DFT results

amorphous phase of Ta2O5, reaction Ta-O + H2O → Ta-OH + H-O of one molecule with one Ta-O bond, at one 1.85 Å bond picked for a low transition state, with the attacked Ta bonded to 5 O, and the leaving O to 2 Ta at an angle of 134° to the bond, at the transition state by r2SCAN+rVV10 (remark: a learned potential made the glass; other bonds change too; the attacked bond doesn't fully break; a higher saddle may lie on the way) => Bader charge on Ta at the site of attack 2.93 e, Bader charge on the leaving O atom -1.23 e, q_Bader(O of the molecule) -1.32 e, atoms-in-molecules (AIM) net charge of the transferred hydrogen 0.64 e
cubic ZrN in #225, O randomly substituted for N, 2.9 per 100 lattice sites, or 6% of the N sites by r2SCAN on PBEsol geometries => DOS at E_F 0.31 states/(eV atom)
PbZrO3 in Pbam, Ba on Zr's site by HSE06 hybrid DFT (remark: this charge state isn't settled) => shortest Ba–O bond length, q = +4 2.51 Å, Δr(Ba) from the lattice site, q = +4 0.38 Å, shortest Ba–O bond length, q = +2 2.51 Å, Δr(Ba) from the lattice site, q = +2 0.41 Å, shortest Ba–O bond length, q = 0 2.49 Å, Δr(Ba) from the lattice site, q = 0 0.43 Å
zinc-blende GeSi in #216, ruthenium incorporated on the silicon sublattice by HSE06 hybrid DFT (remark: a further charge may be stable; a charge may not be stable) => q_max (stable charge states) 0.00 e, lowest value of q among the stable charge states -1 e